Simulation summary

transition-state theory on ωB97M-V//r²SCAN+rVV10 gives the reaction C11H19O2* + H* → Hthd at a full inhibitor layer of 2,2,6,6-tetramethyl-3,5-heptanedione (enol) (bound by Hthd + OH* → C11H19O2* + H2O; 1.7 per nm²) on amorphous HfO2 film surface with an areal OH density of 6.7/nm² (cell footprint 1.19 nm²) (remark: r2SCAN+rVV10 missed its lab check on layers' densities and losses; one patch of a glass that a learned potential made) an Arrhenius Ea,fwd at 250 °C of 1.24 eV, a log10 k_fwd (k_fwd in s⁻¹) at 250 °C of 1.0, a log10 of the reverse rate constant in s⁻¹ at 250 °C of 10.5, an activation energy from the local Arrhenius slope for gaseous product desorption at 250 °C of 1.07 eV and a log10 k_des (k_des in s⁻¹) for the gaseous product at 250 °C of 8.3.
transition-state theory on optB88-vdW//r²SCAN+rVV10 predicts that the reaction C2F3O2* + H* → CF3COOH at a full inhibitor layer of CF3COOH (bound by CF3COOH + OH* → C2O2F3* + H2O; 3.6 per nm²) on amorphous Al2O3 film surface with an areal OH density of 7.2/nm² (cell footprint 1.11 nm²) (remark: r2SCAN+rVV10 missed its lab check on layers' densities and losses; one patch of a glass that a learned potential made; the slab has a lower form) has an Arrhenius Ea,fwd at 250 °C of 0.66 eV, a log10 k_fwd (k_fwd in s⁻¹) at 250 °C of 6.9, a log10 of the reverse rate constant in s⁻¹ at 250 °C of 12.2, an activation energy from the local Arrhenius slope for gaseous product desorption at 250 °C of 0.89 eV and a log10 k_des (k_des in s⁻¹) for the gaseous product at 250 °C of 8.9.
transition-state theory on optB88-vdW//r²SCAN+rVV10 predicts that the reaction C5H9O* → C4H9* + CO* at a full inhibitor layer of pivalic acid (bound by tBuCOOH → C5H9O* + O* + ½ H2; 2.6 per nm²) on bare molybdenum(110) (cell footprint 1.54 nm²) (remark: r2SCAN+rVV10 missed its lab check on layers' densities and losses) has an Arrhenius Ea,fwd at 250 °C of 1.67 eV, a log10 k_fwd (k_fwd in s⁻¹) at 250 °C of -2.8 and a log10(forward TOF / s⁻¹) at 250 °C, without the back reaction of -2.8.
transition-state theory on HSE06-D3(BJ)//r²SCAN+rVV10 gives the reaction C8H11O2Si* + H* → C6H6 + C2H6O2Si* at a full inhibitor layer of trimethoxy(phenyl)silane (bound by SiPh(OMe)3 + H* → SiC8H11O2* + CH4O; 2.1 per nm²) on amorphous SiO2 film surface with an areal OH density of 4.1/nm² (cell footprint 1.45 nm²) (remark: r2SCAN+rVV10 missed its lab check on layers' densities and losses; one patch of a glass that a learned potential made; the slab has a lower form) an Arrhenius Ea,fwd at 250 °C of 1.92 eV, a log10 k_fwd (k_fwd in s⁻¹) at 250 °C of -6.0, a log10 of the reverse rate constant in s⁻¹ at 250 °C of -15.4, an activation energy from the local Arrhenius slope for gaseous product desorption at 250 °C of 0.40 eV and a log10 k_des (k_des in s⁻¹) for the gaseous product at 250 °C of 11.1.
transition-state theory on rev-vdW-DF2//r²SCAN+rVV10 gives the reaction C5HF6O2* + H* → Hhfac at a full inhibitor layer of hexafluoroacetylacetone (enol) (bound by Hhfac + NH2* → C5HO2F6* + NH3; 1.7 per nm²) on amorphous Si3N4 with surface densities of 4.3 NH2 and 4.3 NH per nm² (cell footprint 1.16 nm²) (remark: r2SCAN+rVV10 missed its lab check on layers' densities and losses; its edge-sharing tetrahedra may be unusually reactive; one patch of a glass that a learned potential made; the slab has a lower form) an Arrhenius Ea,fwd at 250 °C of 3.51 eV, a log10 k_fwd (k_fwd in s⁻¹) at 250 °C of -20.5, a log10 of the reverse rate constant in s⁻¹ at 250 °C of 8.8, an activation energy from the local Arrhenius slope for gaseous product desorption at 250 °C of 0.55 eV and a log10 k_des (k_des in s⁻¹) for the gaseous product at 250 °C of 12.3.
transition-state theory on r²SCAN+rVV10 predicts that the reaction C4H12NOSi* + H* → C4H13NOSi at a full inhibitor layer of bis(dimethylamino)dimethylsilane (bound by SiMe2(NMe2)2 + H* → SiC4H12N* + C2H7N; 2.3 per nm²) on hydroxylated monoclinic ZrO2(-111), with 4.5 bridging OH per nm² (1.33 nm² cell) (remark: this method missed its lab check on layers' densities and losses) has an Arrhenius Ea,fwd at 250 °C of 0.67 eV, a log10 of the forward pre-exponential factor (in s⁻¹) at 250 °C of 12.8, a log10 k_fwd (k_fwd in s⁻¹) at 250 °C of 6.3, a log10 of the reverse rate constant in s⁻¹ at 250 °C of 12.9, an activation energy from the local Arrhenius slope for gaseous product desorption at 250 °C of 1.67 eV and a log10 of the frequency factor for desorption of the gaseous product in s⁻¹ at 250 °C of 20.3.
transition-state theory on optB88-vdW//r²SCAN+rVV10 predicts that the reaction CHO2* → H* + CO2 at a full inhibitor layer of HCOOH (bound by HCOOH → CHO2* + ½ H2; 6.7 per nm²) on bare copper(111) (cell footprint 1.48 nm²) (remark: r2SCAN+rVV10 missed its lab check on layers' densities and losses; a higher saddle may lie on the way; other bonds change too) has an Arrhenius Ea,fwd at 250 °C of 0.78 eV, a log10 k_fwd (k_fwd in s⁻¹) at 250 °C of 6.3 and a log10 of the reverse rate constant in s⁻¹ at 250 °C of 4.4.